First-principles data

B4 zinc monoxide, V_Zn, charge +1, spin 3/2, about C3v symmetry, nucleus: Zn with 4 O at 1.96 to 1.98 Å, 3.58 Å from the atom with the most spin, mean of 3 alike by r2SCAN on HSE06 geometries → zinc-67 nuclear quadrupole coupling constant (NQCC) -1.04 MHz, spin density integrated over the atom's Voronoi cell 0.002 electrons